Q: What does r2SCAN give for La4YN5 (I4)?
A: The m_e* (∥ ab) is 0.21 mₑ and the electron mass parallel to the c-axis is 1.5 mₑ.

Task: estimate the r2SCAN result for PbC4NH5S2 (P-1).
Answer: effective electron mass at 27° to the a direction 0.56 mₑ, m_e* at 17° from [1−11] 3.4 mₑ and m_e* at 14° from [1−1−1] 6.4 mₑ

Q: What does r2SCAN give for Ca1 O6 Te1 Ti1 (P312, no. 149)?
A: The m_e* (∥ ab) is 0.72 mₑ and the electron mass parallel to the c-axis is 3.0 mₑ.

Task: estimate the r2SCAN+rVV10 result for bismuth sulfochloride (Pnma, no. 62).
Answer: electron effective mass along [010] 0.30 mₑ, electron effective mass m_e* along the a direction 0.97 mₑ and electron mass parallel to the c-axis 1.6 mₑ

Q: What does r2SCAN+rVV10 give for Br1 Fr3 H2 (P-3m1, no. 164)?
A: The m_e* (∥ ab) is 0.44 mₑ and the electron mass parallel to the c-axis is 0.45 mₑ.

Task: estimate the r2SCAN+U result for Mn2 Nb3 O12 V1 (Pc, no. 7).
Answer: m_e* at 2° from [10−1] 4.3 mₑ and m_e* at 10° from [101] 14 mₑ

Task: estimate the r2SCAN result for Br1 Ca2 H3 (P-3m1, no. 164).
Answer: m_e* (∥ ab) 0.83 mₑ and electron mass parallel to the c-axis 0.58 mₑ

Task: estimate the r2SCAN+U result for Mn1 Ni1 O6 Sm2 (P2_1/c, no. 14).
Answer: electron effective mass perpendicular to the ab plane 1.6 mₑ, electron effective mass along [010] 1.8 mₑ and electron effective mass m_e* along the a direction 2.8 mₑ

Q: What does r2SCAN give for Bi25 O40 V1 (C2, no. 5)?
A: The electron eff. mass (10° off the (100) normal) is 0.70 mₑ, the electron effective mass along a direction 10° from [001] is 0.73 mₑ and the electron effective mass along [010] is 0.75 mₑ.

Q: What does r2SCAN+rVV10 give for C10H8O8Zn (C2/c, no. 15)?
A: The electron effective mass along [010] is 1.4 mₑ and the electron eff. mass (3° off the (100) normal) is 36 mₑ.

Q: What does r2SCAN give for F3 Sn1 (P4_2/mcm, no. 132)?
A: The m_e* (∥ ab) is 0.52 mₑ and the electron mass parallel to the c-axis is 0.67 mₑ.

Task: estimate the r2SCAN+rVV10 result for Br1 Cl2 Rb1 Zn1 (P2_1/m, no. 11).
Answer: electron eff. mass (7° off the (100) normal) 0.40 mₑ, electron effective mass along a direction 7° from [001] 0.44 mₑ and electron effective mass along [010] 0.48 mₑ

Q: What does r2SCAN give for K3MnN3 (C2/m)?
A: The m_e* at 15° from [101] is 2.1 mₑ, the m_e* at 8° from [10−1] is 3.1 mₑ and the electron effective mass along [010] is 7.0 mₑ.

Task: estimate the r2SCAN+rVV10 result for C13H18BrClO3 (P2_1, no. 4).
Answer: m_e* at 4° from [101] 10 mₑ and electron effective mass along [010] 31 mₑ

Task: estimate the r2SCAN+rVV10 result for P1 Sb1 Sn1 Sr2 (P2_1/m, no. 11).
Answer: electron effective mass along [010] 0.10 mₑ, electron effective mass along a direction 2° from [001] 0.30 mₑ and electron eff. mass (2° off the (100) normal) 0.87 mₑ

Task: estimate the r2SCAN+rVV10 result for C14H12Ag2N8S2 (Aea2, no. 41).
Answer: electron effective mass m_e* along the a direction 1.7 mₑ, electron mass parallel to the c-axis 8.2 mₑ and electron effective mass along [010] 39 mₑ